Computed values

| Formula | Case | Method | Density of electronic states g(E) within roughly 0.2 eV on either side of the Fermi level [states/eV per atom] |
|---|---|---|---|
| IrCu | (100) thin film, around 11 Å thick, {111} surface in the parent cubic setting, substitutional Ag on the outermost Cu sites | HISS | 0.743 |